DFT results

- BHo2Pt8 (space group #38): r2SCAN volume per atom 16.1 Å³ per atom
- HfSe (space group #187): r2SCAN bulk modulus K 136 GPa
- HgMg3Te4 (space group #121), temperature: 600, bands: hse06, carriers: electrons, doping: 19: strained cells' stresses (r2SCAN+rVV10) longitudinal modulus CL as entered in AMSET 57 GPa
- AlO3Si (space group #162): r2SCAN crystal density 3.19 g cm⁻³, energy above the convex hull of competing phases 82 meV atom⁻¹, E_coh per atom 6.29 eV atom⁻¹
- KLuTe3Zn (space group #63): perturbation theory (r2SCAN) ε_inf specified in the AMSET settings 6.4
- AlCa2FeO3P (space group #129), double counting: following, kelvin: 600: PBEsol+DMFT at 600 K magnetic-ion contribution to the states at the poorer edge of the DMFT gap (0 if there is no gap or a wide band sets it) 0.00 %
- MgAl2O4 spinel (space group Fd-3m): Boltzmann equation in r2SCAN relative coherence contribution to the lattice thermal conductivity at 300 K (BTE, r2SCAN) 3.00 %, lattice thermal conductivity anisotropy ratio κ_max/κ_min at 300 K (BTE, r2SCAN) 1.00, 300 K lattice thermal conductivity (LTC) in the lowest-κ direction from r2SCAN Boltzmann transport calculations 35.84 W/m-K, average frequency-normalised phonon linewidth at 300 K (Boltzmann transport, r2SCAN) 0.80 %, r2SCAN direction-averaged lattice thermal conductivity κL at 300 K 35.8 W/m-K [expt.: thermal conductivity 15 W/(m K) (ceramic)]
- δ-GaSe (space group P63mc): DD-r2SCANH with spin-orbit coupling minimum direct energy gap less the fundamental gap with the dielectric-dependent hybrid DD-r²SCANH 0.00 eV
- UWO5 (space group P2221), temperature: 300, mass of: W, mass: 48.0: Boltzmann equation in r2SCAN, with W's mass set to 48 (remark: without scattering by electrons or spins) b-direction κph at 300 K from the Peierls–Boltzmann equation at the r²SCAN level, with one element assigned a different atomic mass 5.91 W/m-K, phonon thermal conductivity in the c direction at 300 K from the BTE with r2SCAN force constants and one element assigned a different mass 8.95 W/m-K
- GdTl3 (space group Pm-3m): phonons alone in PBEsol, with the spins held in order, at 300 K electron mean free path due to electron-phonon scattering at 300 K 7.8 nm, phonon-limited electrical resistivity at 300 K 19.18 uOhm cm
- SrBiMn2O6 (space group I4mm): r2SCAN+rVV10 ΔHf -2.23 eV atom⁻¹
- Sn2Te3 (space group R-3m): Boltzmann equation in r2SCAN+rVV10 (remark: without scattering by electrons; metallic, and in good metals electrons carry most of the heat; the lattice part leaves out scattering by electrons, so may be too high) κ_lat anisotropy (most conductive over least conductive direction) at T = 300 K in r2SCAN with a dispersion correction 2.97, κ_lat along the lowest-conductivity axis (T = 300 K, r2SCAN+rVV10) 0.77 W/m-K, average κL at 300 K (BTE, r2SCAN) 1.79 W/m-K